Li₃AgLu₄S₈ (P3̄m1, No. 164) by LDA => volume 18.5 Å³/atom
LaLuP₂ (R3̄m, No. 166) by r²SCAN => volume 24.4 Å³/atom
Nb₂SSeTe₂ (P3m1, No. 156) by rVV10 => volume 25.0 Å³/atom
Zn₂Pb₃SnS₆ (P3m1, No. 156) by vdW-DF2 (remark: doubtful: this method may have relaxed the cell to another structure than the given one) => volume 27.0 Å³/atom